- Sn$_{3}$Se$_{2}$Te in P2$_{1}$/m, on the lattice of Pb3Se2Te: HSE12s theoretical E$_{g}$ (direct) 0.498 eV